DFT results

Task: estimate the DFT-LDA result for Ti3TaCu2 (P4/mmm).
Answer: electronic DOS in a window of about ±0.4 eV centered on the Fermi energy 1.194 states/eV per atom

Task: estimate the MACE-MPA-0+D3(BJ) (machine-learned potential) result for rhombohedral BaSb2B2O7 (R32, No. 155).
Answer: G_Hill 31.01 GPa, modulus of elasticity (Hill average) 82.27 GPa, C11 144.1 GPa, C12 69.66 GPa, C13 49.76 GPa and C33 102.5 GPa

Q: What does DFT (PBEsol) give for monoclinic TaNbN (P21/m, No. 11)?
A: The electronic DOS in a window of about ±0.2 eV centered on the Fermi energy is 0.380 states/eV per atom.

Q: What does HSE06 hybrid DFT give for a neutral Pt vacancy in MgPt2Ga (P4/mmm) (32-atom cell)?
A: The electronic DOS in a window of about ±0.4 eV centered on the Fermi energy is 0.225 states/eV per atom.

Q: What does PBEsol+U give for cubic LaCrF6 (001) (Fm-3m, No. 225) (12.6 Å thick film)?
A: The electron affinity χ is 4.5 eV.

Q: What does DFT (PBEsol) give for hexagonal Ba2TlPCl2 (11-20) (P-6m2, No. 187) (4.4 Å thick film)?
A: The electron affinity χ is 2.4 eV.

Q: What does HSE06 hybrid DFT give for the (10-10) surface of MnIr3Al2 (P-3m1) (7.3 Å film) (remark: doubtful: it includes the strain energy of another functional's geometry)?
A: The surface energy is 2.9 J/m^2.

Task: estimate the rev-vdW-DF2 result for cubic TiWMoAl (110) (F-43m, No. 216) (6.6 Å thick film).
Answer: electronic DOS in a window of about ±0.2 eV centered on the Fermi energy 0.913 states/eV per atom